Computed values

Within ωB97M-V/SMD//B3LYP-D4 with 12 explicit outer waters, the aqueous equilibrium [Ru(C3H2O4)(H2O)4] + H2O ⇌ [Ru(C3H2O4)(OH)(H2O)4]⁻ + H⁺ (ligand, in any protonation state: malonate) (remark: this method missed its lab check; the method's mean absolute error on like measurements is 1.6 log units) is found to have a pKa at 25 °C of 13.6 and a standard Gibbs energy of reaction at 25 °C of 77.7 kJ/mol.
the aqueous protolytic equilibrium [Bi(C₂H₅NO₂)(OH)(H₂O)₃]²⁺ ⇄ [Bi(C₂H₄NO₂)(OH)(H₂O)₃]⁺ + H⁺ (ligand, in any protonation state: glycinate) was studied in PBE0-D3(BJ)/SMD//B3LYP-D4 with no outer waters and a literature proton hydration energy (remark: the same calculation in ωB97M-V/SMD missed its lab check; the method's mean absolute error on like measurements is 4.1 log units), where its pKa at 25 °C equals 1.2.
Within DLPNO-CCSD(T)/CBS//B3LYP-D4 plus ωB97M-V/SMD solvation with no outer waters and a literature proton hydration energy, the aqueous-phase conversion of [Co(SO₄)(H₂O)₅]⁺ to [Co(SO₄)(OH)(H₂O)₄] with release of H⁺ (ligand, in any protonation state: sulfate) (remark: the same calculation in ωB97M-V/SMD missed its lab check; the method's mean absolute error on like measurements is 4.4 log units) is found to have a pKa at 25 °C of -1.1.
Within r²SCAN-D4/SMD//B3LYP-D4 with 12 explicit outer waters, the ionization equilibrium [Sn(NO₃)(H₂O)₃]⁺ ⇌ H⁺ + [Sn(NO₃)(OH)(H₂O)] + H₂O in aqueous media (ligand, in any protonation state: nitrate) (remark: the same calculation in ωB97M-V/SMD missed its lab check; the method's mean absolute error on like measurements is 2.6 log units; a species may have a lower form) is found to have a pKa at 25 °C of 1.4.
Within ωB97M-V/SMD//B3LYP-D4 with 12 explicit outer waters, the ionization equilibrium [Ca(NO₃)(H₂O)₆]⁺ ⇌ H⁺ + [Ca(NO₃)(OH)(H₂O)₄] + H₂O in aqueous media (ligand, in any protonation state: nitrate) (remark: this method missed its lab check; the method's mean absolute error on like measurements is 1.6 log units; a species may have a lower form) is found to have a pKa at 25 °C of 14.0 and a standard Gibbs energy of reaction at 25 °C of 79.8 kJ/mol.
Within r²SCAN-D4/SMD//B3LYP-D4 with no outer waters and a literature proton hydration energy, the aqueous equilibrium [Fe(C3H4N2)2(H2O)4]³⁺ ⇌ [Fe(C3H4N2)2(OH)(H2O)3]²⁺ + H⁺ (ligand, in any protonation state: imidazole) (remark: the same calculation in ωB97M-V/SMD missed its lab check; the method's mean absolute error on like measurements is 4.0 log units) is found to have a pKa at 25 °C of -4.7.
the formation of the [Pt(C₃H₂O₄)(OH)(H₂O)]⁻ anion by H⁺ release from aqueous [Pt(C₃H₂O₄)(H₂O)₂] (ligand, in any protonation state: malonate) was studied in ωB97M-V/SMD//B3LYP-D4 with 12 explicit outer waters plus a DLPNO-CCSD(T) correction found without them (remark: the same calculation in ωB97M-V/SMD missed its lab check; the method's mean absolute error on like measurements is 1.9 log units), where its pKa at 25 °C equals 7.3.
Within ωB97M-V/C-PCM//B3LYP-D4 with no outer waters and a literature proton hydration energy, the aqueous equilibrium [Pt(NO3)(H2O)3]⁺ ⇌ [Pt(NO3)(OH)(H2O)2] + H⁺ (ligand, in any protonation state: nitrate) (remark: the same calculation in ωB97M-V/SMD missed its lab check) is found to have a pKa at 25 °C of -4.7.
the aqueous protolytic equilibrium [Co(CH₂N₅)(H₂O)₅]²⁺ ⇄ [Co(CH₂N₅)(OH)(H₂O)₄]⁺ + H⁺ (ligand, in any protonation state: 5-aminotetrazolate) was studied in LC-ωPBE-D3(BJ)/SMD//B3LYP-D4 with no outer waters and a literature proton hydration energy (remark: the same calculation in ωB97M-V/SMD missed its lab check; the method's mean absolute error on like measurements is 4.1 log units; a ligand is largely a radical, so the oxidation state is only formal; a structure keeps a stray imaginary mode), where its pKa at 25 °C equals 6.5.
the aqueous equilibrium [Fe(C6H5O7)(H2O)3]⁻ ⇌ [Fe(C6H5O7)(OH)(H2O)2]²⁻ + H⁺ (ligand, in any protonation state: citrate) was studied in r²SCAN-D4/SMD//B3LYP-D4 with 12 explicit outer waters (remark: the same calculation in ωB97M-V/SMD missed its lab check; the method's mean absolute error on like measurements is 2.6 log units), where its pKa at 25 °C equals 8.2.